Calculated properties

With a collision-limit estimate on r²SCAN-D4//PBE0-D3(BJ), we obtain for the gas-phase reaction [ZnH(SMe)]2 → 2 ZnH(SMe) (remark: not checked against measurements) an upper-limit estimate of log10(k<sub>∞</sub> / s⁻¹) at T = 200 °C of 5.4, an upper-limit estimate of log10(k<sub>∞</sub> / s⁻¹) at T = 300 °C of 7.7 and an upper-limit estimate of log10(k<sub>∞</sub> / s⁻¹) at T = 400 °C of 9.3.
With detailed balance with unit sticking on r²SCAN+rVV10//rev-vdW-DF2, we obtain for Al(C<sub>2</sub>H<sub>5</sub>)<sub>2</sub>Cl adsorbed on the Al/Ni termination of NiAl(110) (remark: the same calculation in rev-vdW-DF2 missed its lab check on binding energies) a log10 of the desorption rate constant in s⁻¹ at 200 °C of 2.6, a log10 of the desorption rate constant in s⁻¹ at 300 °C of 5.2 and a log10 of the desorption rate constant in s⁻¹ at 400 °C of 6.9.
Calculations on the reaction O-H* + Ru(tmm)(CO)3 → O-Ru(CO)3(tmm·H)* (Ru(tmm)(CO)3 = tricarbonyl(trimethylenemethane)ruthenium) on amorphous Ta<sub>2</sub>O<sub>5</sub> with 4.7 OH per 100 Å² of surface (A = 1.27 nm², P = 10 Pa) with transition-state theory on ωB97M-V//r²SCAN+rVV10 (remark: r2SCAN+rVV10 missed its lab check on sticking probabilities; a lower path may exist; one patch of a glass that a learned potential made; the product can fall back, so it assumes a further step that takes 1 s; the slab has a lower form) yield a base-10 logarithm of the per-site net rate in s⁻¹ at 150 °C, assuming no competing reactions of -3.8, a base-10 logarithm of the per-site net rate in s⁻¹ at 250 °C, assuming no competing reactions of -5.7, a base-10 logarithm of the per-site net rate in s⁻¹ at 350 °C, assuming no competing reactions of -7.1 and a base-10 logarithm of the per-site net rate in s⁻¹ at 450 °C, assuming no competing reactions of -8.1.
With r²SCAN-D4//ωB97X-D3(BJ), we obtain for the gas-phase oxidative addition Mo(CO)5 + HCl → MoHCl(CO)5 (remark: the same calculation in ωB97M-V missed its lab check on activation energies; part of the path wasn't followed, so the barrier may be higher) an activation enthalpy at 298 K relative to the separated reactants on the singlet surface of -12.5 kJ mol⁻¹.
Calculations on one added water molecule (whole or as two hydroxyls) in amorphous In-Ga-Zn oxide (In:Ga:Zn = 1:3:6) (charge 0, as two hydroxyls, with O bonded to Zn at 1.96 Å, Zn at 2.01 Å, Zn at 2.08 Å, and O bonded to Zn at 1.96 Å, Zn at 1.97 Å) with r²SCAN (remark: a learned potential made the glass) yield a harmonic wavenumber of the highest localised defect vibration (host immobilised) of 3731 cm-1 and a mean QTAIM charge of those O atoms of -1.28 e.
Calculations on the product complex of the gas-phase protolysis Rh(cod)Cp + N2H4 → Rh(NH2NH)(cod) + CpH (singlet; cod: 1,5-cyclooctadiene) with r²SCAN-D4//ωB97X-D3(BJ) (remark: not checked against measurements) yield a H(298 K) − ΣH(free reactants, 298 K) of 55.6 kJ mol⁻¹.
Calculations on O vacancy in the vicinity of the a-InGaZnO<sub>4</sub>/a-SiO<sub>2</sub> interface (interface 1, depth 3.3 Å into a-InGaZnO<sub>4</sub>, CN(Ga) = 1, CN(In) = 1, CN(Zn) = 2) with HISS (remark: one site in one model; the glass itself may hold the carrier; includes a wider rearrangement of the stack; not converged with the cell's size; a lower structure may be missing; the same calculation in HSE06 missed its lab check) yield an E<sub>t</sub> − E<sub>v</sub> (+2/0), a-InGaZnO<sub>4</sub> of 3.47 eV.
With r²SCAN+rVV10, we obtain for a short-circuited TiN(111)/AlN(0001)/TiN(111) capacitor with a wurtzite film and N-terminated electrodes (monodomain film of 8 cation layers, rocksalt TiN electrodes strained to the film lattice, sharp interfaces, layer index increasing along P) (remark: not checked against measurements; an electrode reconstructed) a cation ⟨q<sub>Bader</sub>⟩ in cation layer 1 of 2.40 e, a cation ⟨q<sub>Bader</sub>⟩ in cation layer 2 of 2.39 e, a cation ⟨q<sub>Bader</sub>⟩ in cation layer 3 of 2.40 e, a cation ⟨q<sub>Bader</sub>⟩ in cation layer 4 of 2.40 e, a cation ⟨q<sub>Bader</sub>⟩ in cation layer 5 of 2.40 e and a cation ⟨q<sub>Bader</sub>⟩ in cation layer 6 of 2.40 e.